TiVAlN [P-6m2] by DFT (PBEsol) → enthalpy of formation -1.09 eV atom⁻¹
Zr6WPt [I4/mmm] by optB88-vdW (remark: doubtful: it includes the strain energy of another functional's geometry) → enthalpy of formation -0.24 eV atom⁻¹
Sr2LuAsO6 [C2/m] by r2SCAN meta-GGA → enthalpy of formation -2.86 eV atom⁻¹
Ti3Ir2PdAl3 [P-62m] by HSE06 hybrid DFT → enthalpy of formation -0.98 eV atom⁻¹
Ti3Co2Cu [P-3m1] by DFT (PBEsol) → enthalpy of formation -0.29 eV atom⁻¹
Hg5MnSe2Te4 [P3m1] by DFT (PBEsol) (remark: not the ground state) → enthalpy of formation -0.11 eV atom⁻¹
Zr2TiCu [P42/mmc] by r2SCAN meta-GGA → enthalpy of formation 0.04 eV atom⁻¹
Sr2GeTe5 [Cm] by HSE06 hybrid DFT (remark: doubtful: it includes the strain energy of another functional's geometry) → enthalpy of formation -0.85 eV atom⁻¹
InAl3N3Sb [Pm] by r2SCAN meta-GGA → enthalpy of formation -0.64 eV atom⁻¹
Ca2HgGe [Fm-3m] by MACE-MPA-0 (machine-learned potential) → enthalpy of formation -0.60 eV atom⁻¹
FeIr2Rh [I-4m2] by LAK (remark: doubtful: it includes the strain energy of another functional's geometry) → enthalpy of formation -0.12 eV atom⁻¹
Ca2AgZn3 [R-3m] by r²SCAN+SOC → enthalpy of formation -0.28 eV atom⁻¹
InGa3AlAs5 [R3m] by DFT-LDA (remark: doubtful: it includes the strain energy of another functional's geometry) → enthalpy of formation -0.30 eV atom⁻¹
CaTaIr2Al [I-4m2] by DFT (PBEsol) → enthalpy of formation -0.60 eV atom⁻¹
Nb2SeS3 [P-3m1] by r²SCAN+rVV10 → enthalpy of formation -1.19 eV atom⁻¹
NbMo3 [P4/mmm] by DFT (PBEsol) → enthalpy of formation -0.08 eV atom⁻¹
BaAu2HfSe3S [P1] by r2SCAN meta-GGA → enthalpy of formation -1.19 eV atom⁻¹
CaYSbS [R3m] by HSE06 hybrid DFT (remark: doubtful: it includes the strain energy of another functional's geometry) → enthalpy of formation -1.72 eV atom⁻¹
ZnHg2SSe2 [Cmc21] by PET-OMat-S (machine-learned potential) → enthalpy of formation -0.36 eV atom⁻¹
BaZrP2O8 [P-3m1] by HSE06 hybrid DFT → enthalpy of formation -3.05 eV atom⁻¹
Ca3SeSi3 [Cmmm] by r2SCAN meta-GGA → enthalpy of formation -0.54 eV atom⁻¹
TaWMo [Amm2] by SevenNet-0 (machine-learned potential) → enthalpy of formation -0.20 eV atom⁻¹
Pb3SnS4 [C2/m] by BEEF-vdW → enthalpy of formation -0.60 eV atom⁻¹
V2MnIr2Ru [I4mm] by vdW-DF (remark: doubtful: it includes the strain energy of another functional's geometry) → enthalpy of formation -0.26 eV atom⁻¹